Computed values

[DD-RSH-CAM] MgZn3Se4 in P-43m, P on Se's site, an ordered alloy (remark: this method missed its lab check on levels): emission FWHM at room temperature for electron capture in charge state 0 = 0.41 eV